InSbNb2O8 (#5) / HSE06 hybrid DFT / avg. distance from In to its 8 NNs: 2.353 Å / avg. distance from Sb to its 8 NNs: 2.414 Å
GaInZnPd4Sc (#71) / r2SCAN meta-GGA / avg. distance from In to its 8 NNs: 2.777 Å